Computed values

Within HSE06 on r2SCAN geometries, an In atom (neighbours O at 2.08, 2.10, 2.14, 2.22, 2.37 and 2.48 Å; nearest metal Zn at 3.13 Å; 4.07 Å from the defect) at an O vacancy (charge +1; the missing O was bonded to 2 In, 1 Ga and 1 Zn; nearest metals Ga at 1.6 Å, Zn at 2.0 Å, In at 2.1 Å, In at 2.5 Å and Zn at 3.3 Å) in amorphous InGaZnO₄ quenched at 3 K/ps (remark: not checked against measurements; a learned potential made the glass; this method's Ga and In couplings were 30 to 70% too small in two measured radicals; the isotropic part lacks core polarization; this form is never the stable one in HSE06) is found to have an isotropic hyperfine constant A_iso of ¹¹⁵In of -44.2 MHz, a principal ¹¹⁵In hyperfine coupling constant of least magnitude of -43.7 MHz, a ¹¹⁵In hyperfine interaction along the principal axis of second-strongest coupling of -44.0 MHz and a largest-magnitude eigenvalue of the In-115 hyperfine matrix of -44.9 MHz.
free-standing 2H-WS₂ monolayer with Zn at the W site was studied in rev-vdW-DF2 (remark: such values missed their lab check), where its transition level ε(1+/0) measured from the VBM equals 0.07 eV, its transition level ε(1+/0) measured down from the CBM equals 1.79 eV, its position of the +1/0 defect transition level relative to E_vac equals -5.86 eV, its transition level ε(0/1−) measured from the VBM equals 1.09 eV, its transition level ε(0/1−) measured down from the CBM equals 0.77 eV and its position of the 0/-1 defect transition level relative to E_vac equals -4.84 eV.
HfCl4 adsorbed on a full inhibitor layer of butylphosphonic acid (bound by BuPO3H2 + OH* → PC4H10O3* + H2O; 3.4 per nm²), less one molecule per cell, on OH-terminated amorphous SiO₂ (4.1 OH nm⁻²) (1.45 nm² cell) was studied in r2SCAN+rVV10 (remark: one patch of a glass that a learned potential made; the slab has a lower form), where its nearest-neighbor distance from the molecule's Cl to inhibitor H equals 2.13 angstrom, its nearest-neighbor distance from the molecule's Hf to inhibitor O equals 2.10 angstrom, its elevation of the precursor's Hf above the highest non-hydrogen atom of the undisturbed layer equals -3.0 angstrom and its net Bader charge of the adsorbed molecule equals -0.10 e.
Within ωB97M(2)//PBE0-D3(BJ), the gas-phase reaction Hf(OEt)4 + NH3 → Hf(NH2)(OEt)3 + EtOH (remark: not checked against measurements; the saddle lies below the separated products; the barrier from the reactants' complex may be much higher) is found to have an enthalpy of activation at 298 K (one step, relative to separated reactants) of 37.9 kJ/mol.
the gas-phase dissociation Zn(SMe) → Zn + SMe was studied in PBE0-D3(BJ)//ωB97X-D3(BJ) (remark: not checked against measurements), where its 0 K bond dissociation energy equals 1.02 eV.
the gas-phase reaction Si(allyl)Cl3 → SiCl3 + allyl was studied in ωB97M-V//PBE0-D3(BJ) (remark: not checked against measurements), where its enthalpy of bond dissociation at 298 K equals 328.2 kJ/mol, its free energy change ΔG for the reaction at 298 K, 1 bar equals 278 kJ/mol, its free energy change ΔG for the reaction at 500 K, 1 bar equals 241 kJ/mol and its free energy change ΔG for the reaction at 700 K, 1 bar equals 205 kJ/mol.
Within r2SCAN + T-matrix and Boltzmann transport, Niᵢ in cubic BN (charge +2, 2 unpaired electrons, no free-carrier scattering, 1e20 defects/cm³) (remark: this method missed its lab check on dopants that give free carriers; the defect's scattering is probably a little low; leaves out scattering by the defect's spin or reorientation; rough, as a distortion around the defect is nearly unstable) is found to have a mean phonon-defect scattering rate τ⁻¹ at a frequency of 3 THz of 2.7 ns⁻¹, a mean phonon-defect scattering rate τ⁻¹ at a frequency of 4 THz of 11 ns⁻¹, a mean phonon-defect scattering rate τ⁻¹ at a frequency of 6 THz of 200 ns⁻¹, a mean phonon-defect scattering rate τ⁻¹ at a frequency of 8 THz of 580 ns⁻¹, a mean phonon-defect scattering rate τ⁻¹ at a frequency of 12 THz of 290 ns⁻¹ and a mean phonon-defect scattering rate τ⁻¹ at a frequency of 16 THz of 160 ns⁻¹.
Within DD-PBE0 + transition-state theory with r2SCAN prefactors, V_O in amorphous In-Ga-Zn-O (In:Ga:Zn = 1:3:6 at. ratio) (154-atom sample no. 3) (remark: a learned potential made the glass; not checked against measurements; the highest saddle's energy is only estimated) is found to have a log10 of the defect diffusion coefficient in cm²/s at 100 °C, with the Fermi level at the CBM and trapping at charge 0 of -35.7, a log10 of the defect diffusion coefficient in cm²/s at 200 °C, with the Fermi level at the CBM and trapping at charge 0 of -28.1, a log10 of the defect diffusion coefficient in cm²/s at 300 °C, with the Fermi level at the CBM and trapping at charge 0 of -23.1 and a log10 of the defect diffusion coefficient in cm²/s at 400 °C, with the Fermi level at the CBM and trapping at charge 0 of -19.5.
near-interface regular oxygen atom, a-HfO₂ on a-In₃GaZn₂O₈ (5.5 Å into the amorphous HfO2 from interface 1, total charge +1, reaction: O-H → H on another O, sought towards the channel's middle) was studied in r2SCAN (remark: one path at one site in one model; may include a change elsewhere in the stack; not checked against measurements), where its barrier for the forward reaction equals 0.29 eV.
Within PBEsol, P21/c HfO₂ co-doped with 6.25% V on the cation sublattice and 3.12% N on the anion sublattice (stress-free, one quasi-random Hf30V2O62N2 cell) (remark: not checked against measurements) is found to have a calculated band-gap energy (counting any defect levels) of 2.24 eV.
N on O's site next to interstitial H in α-Al2O3 (R-3c) (charge 0) was studied in r2SCAN (remark: such values missed their lab check), where its initial-state chemical shift of the oxygen 1s binding energy for one atom 2.3 Å from the centre of the defect, referenced to the perfect lattice equals 0.10 eV, its initial-state chemical shift of the oxygen 1s binding energy for one atom 2.4 Å from the centre of the defect, referenced to the perfect lattice equals -0.03 eV, its initial-state O 1s core-level shift (CLS) in binding energy vs. pristine bulk, mean over 2 atoms 2.5 Å from the defect centre equals -0.03 eV, its initial-state O 1s core-level shift (CLS) in binding energy vs. pristine bulk, mean over 2 atoms 2.6 Å from the defect centre equals -0.08 eV, its initial-state O 1s core-level shift (CLS) in binding energy vs. pristine bulk, mean over 2 atoms 2.9 Å from the defect centre equals -0.05 eV and its initial-state chemical shift of the oxygen 1s binding energy for one atom 3.8 Å from the centre of the defect, referenced to the perfect lattice equals 0.09 eV.
An ordered monolayer of the phosphonic acid C11H26NO3P (R-PO(OH)2 → RPO3H* + H*, R = 11-aminoundecyl, H* on a surface anion) on bare Cu2O(111) (3.23 molecules per nm², 1 per cell) was studied in rev-vdW-DF2 (remark: this kind of calculation missed its lab check; such tilts were far too large; a non-stoichiometric surface may be more stable; includes a rearrangement of the surface), where its inclination of the molecular tails to the surface normal equals 52 degrees.